First-principles data

Mn2CoCuO6 (R3) was studied in r²SCAN+U, where its magnetic moment equals 0.20 μB/atom.
AgSrP (P-6m2) was studied in r²SCAN+rVV10, where its magnetic moment equals 0.00 μB/atom.